First-principles data

Formula & Symmetry & System & Method & Remark & Result & experiment \\
\hline
2H-WSe2 & P63/mmc & Pt on W's site & G0W0@r2SCAN + r2SCAN+rVV10 relaxation energies & spin-orbit coupling matters here, and is left out; less sure for a partly filled d or f shell; not converged with the cell's size; not checked against measurements & (0/−) defect level above the top of the valence band 0.73 eV & - \\
an extra Mg atom in silicon-rich hydrogenated amorphous silicon nitride (SiN:H) with 13% H & - & mean over cells' lowest sites & PBEsol on r2SCAN geometries & not checked against measurements; the glass is a bond-switching model & (2+/0) defect level above the top of the valence band 0.77 eV & - \\
Ta on Zr's site beside an adatom of H in free-standing monolayer 1T-ZrS2 & - & - & r2SCAN+rVV10+SOC & such values missed their lab check & (2+/+) defect level above the top of the valence band 0.84 eV; (2+/+) defect level below the bottom of the conduction band 0.65 eV; absolute (+2/+1) transition level (vacuum level = 0) -5.92 eV; (+/0) defect level above the top of the valence band 1.13 eV; (+/0) defect level below the bottom of the conduction band 0.37 eV; absolute (+1/0) transition level (vacuum level = 0) -5.63 eV & - \\
β-silicon nitride & - & As interstitial & G0W0@r2SCAN + r2SCAN relaxation energies & a lower state may be missing; the host's gap may be too narrow; not converged with the cell's size; not checked against measurements & (2+/+) defect level above the top of the valence band 2.06 eV; (+/0) defect level above the top of the valence band 3.20 eV; (0/−) defect level above the top of the valence band 3.69 eV; (−/3−) defect level above the top of the valence band 4.81 eV & - \\
wurtzite AlN & P63mc & interstitial O, in its lowest form at each charge & r2SCAN & not checked against measurements & (0/2−) defect level above the top of the valence band 2.71 eV; dε(0/-2)/dP, referenced to the VBM 4 meV/GPa; ∂(E_CBM − ε(0/-2))/∂P 38 meV/GPa & - \\
bixbyite indium oxide & Ia-3 & Mo on the In site, most stable configuration of each charge state & DD-r2SCAN & not checked against measurements & (3+/2+) defect level above the top of the valence band 1.85 eV; dε(+3/+2)/dP, referenced to the VBM -19 meV/GPa; ∂(E_CBM − ε(+3/+2))/∂P 55 meV/GPa & - \\
Si2N2O & Cmc21 & vacancy of O, net spin 0 μB at charge +2 and 1 μB at charge +1 & DD-r2SCAN & one charge is never the lowest (negative U) & (2+/+) defect level above the top of the valence band 2.55 eV; (2+/+) defect level below the bottom of the conduction band 5.50 eV & - \\
cubic scandium oxide & Ia-3 & Sb on the Sc site, substitutional site 8a, coordination number 6 with O ligands, mean bond length at the site 2.12 Å & DD-RSH-CAM & the host's gap may be too wide & (2+/0) defect level above the top of the valence band 4.47 eV; (2+/0) defect level below the bottom of the conduction band 2.81 eV & - \\
Cu on Sn's site in free-standing monolayer 1T-SnS2 & - & - & dielectric-dependent range-separated hybrid r2SCAN & the same atoms are lower as another defect; such values missed their lab check & (+/0) defect level above the top of the valence band 1.55 eV; (+/0) defect level below the bottom of the conduction band 2.04 eV; absolute (+1/0) transition level (vacuum level = 0) -6.48 eV & - \\
Sn on Hf's site in free-standing monolayer 1T-HfSe2 & - & - & dielectric-dependent range-separated hybrid r2SCAN & such values missed their lab check & (0/−) defect level above the top of the valence band 1.35 eV; (0/−) defect level below the bottom of the conduction band 0.70 eV; absolute (0/-1) transition level (vacuum level = 0) -5.14 eV; (−/2−) defect level above the top of the valence band 1.68 eV; (−/2−) defect level below the bottom of the conduction band 0.37 eV; absolute (-1/-2) transition level (vacuum level = 0) -4.81 eV & - \\
rutile titanium dioxide & - & Br on the O site & r2SCAN with HSE06 band edges + a polaron self-interaction correction & the host's gap is unsure; this method missed its lab check & (+/0) defect level above the top of the valence band 3.21 eV; (+/0) defect level below the bottom of the conduction band 0.17 eV & - \\
h-BN & P63/mmc & As on N's site & DD-RSH-CAM & a charge may not be stable & (2+/+) defect level above the top of the valence band 0.03 eV; (2+/+) defect level below the bottom of the conduction band 6.70 eV & - \\
cubic diamond (carbon) & - & O substitutional & r2SCAN with HSE06 band edges & a lower state may be missing; the host's gap may be too narrow & (+/0) defect level above the top of the valence band 2.10 eV; (+/0) defect level below the bottom of the conduction band 3.19 eV; (0/−) defect level above the top of the valence band 4.14 eV; (0/−) defect level below the bottom of the conduction band 1.16 eV & C60 (Fm-3m): defect level below the conduction band = 0.3 eV (film, for O, acceptor-like recombination centre) \\
α-quartz silica & - & Au interstitial & HSE06 & a lower state may be missing; spin-orbit coupling matters here, and is left out; less sure for a partly filled d or f shell; the host's gap may be too narrow; this method missed its lab check & (+/−) defect level above the top of the valence band 5.07 eV; (+/−) defect level below the bottom of the conduction band 2.75 eV & - \\
an extra Zn atom in silicon-rich hydrogenated amorphous silicon nitride (SiN:H) with 13% H & - & mean over cells' lowest sites & PBEsol on r2SCAN geometries & not checked against measurements; the glass is a bond-switching model & (2+/0) defect level above the top of the valence band 0.36 eV & - \\
HZO (HfZrO4) & P-1 & Cu interstitial, ordered phase of the alloy & r2SCAN with HSE06 band edges & a lower state may be missing; less sure for a partly filled d or f shell; the host's gap may be too narrow & (3+/2+) defect level above the top of the valence band 1.01 eV; (3+/2+) defect level below the bottom of the conduction band 4.37 eV; (2+/+) defect level above the top of the valence band 2.32 eV; (2+/+) defect level below the bottom of the conduction band 3.06 eV; (+/−) defect level above the top of the valence band 4.58 eV; (+/−) defect level below the bottom of the conduction band 0.80 eV & - \\
a-SiOₓ, x = 1.5, with a single Ru interstitial & - & ensemble mean over amorphous models, lowest-energy site in each & PBEsol on r2SCAN geometries & not checked against measurements; the glass is a bond-switching model & (+/0) defect level above the top of the valence band 0.19 eV; (0/−) defect level above the top of the valence band 2.27 eV & - \\
GeSi3 & P-4m2 & W on the Si site, ordered alloy, Wyckoff position 1c coordinated by 4 Si atoms at 2.36 Å on average & HSE06 & spin-orbit coupling matters here, and is left out; less sure for a partly filled d or f shell; a charge may not be stable; this method missed its lab check & (0/−) defect level above the top of the valence band 0.85 eV; (0/−) defect level below the bottom of the conduction band 0.07 eV & - \\
Ag_Mo in free-standing monolayer 2H-MoS2 & - & - & r2SCAN+rVV10+SOC & such values missed their lab check & (−/2−) defect level above the top of the valence band 2.23 eV; (−/2−) defect level below the bottom of the conduction band -0.50 eV; absolute (-1/-2) transition level (vacuum level = 0) -3.89 eV & - \\
wurtzite GaN & P63mc & As on N's site next to As on N's site, in its lowest form at each charge & r2SCAN & not checked against measurements & (+/0) defect level above the top of the valence band 0.89 eV; dε(+1/0)/dP, referenced to the VBM 6 meV/GPa; ∂(E_CBM − ε(+1/0))/∂P 30 meV/GPa & - \\
added Ru atom in a-Nb2O5 & - & ensemble mean over amorphous models, lowest-energy site in each & PBEsol on r2SCAN geometries & not checked against measurements; a learned potential made the glass; this method may prefer other sites; charge or spin leaves the guest in some cells & (+/0) defect level above the top of the valence band 2.43 eV & - \\
baddeleyite-type hafnium oxide & - & Si on the Hf site, most stable configuration of each charge state & r2SCAN & not checked against measurements & (+/0) defect level above the top of the valence band 0.11 eV; dε(+1/0)/dP, referenced to the VBM 33 meV/GPa; ∂(E_CBM − ε(+1/0))/∂P -27 meV/GPa & - \\
Ta3N5 & Cmcm & Mo on Ta's site, on the 8f site with 6 N neighbours at a mean 2.09 Å & r2SCAN with HSE06 band edges & less sure for a partly filled d or f shell; a charge may not be stable & (+/0) defect level above the top of the valence band 1.77 eV; (+/0) defect level below the bottom of the conduction band 0.50 eV; (0/−) defect level above the top of the valence band 1.99 eV; (0/−) defect level below the bottom of the conduction band 0.28 eV & - \\
4H-silicon carbide & P63mc & S on the Si site, quasi-cubic (k) Si site, total magnetic moment 0 μB for q = 0 and 1 μB for q = -1, metastable configuration for q = 0 & HISS & this method missed its lab check & (0/−) defect level above the top of the valence band 3.31 eV; (0/−) defect level below the bottom of the conduction band 0.37 eV & - \\